crystal & symmetry & method & result \\
\hline
Au$_{2}$InSn$_{2}$Si$_{3}$ & P$\bar{3}$m1, No. 164 & r2SCAN & E$_{f}$ -0.05 eV per atom \\
CuGa3O5 & P21 & r2SCAN & V/N 10.8 Å³/atom \\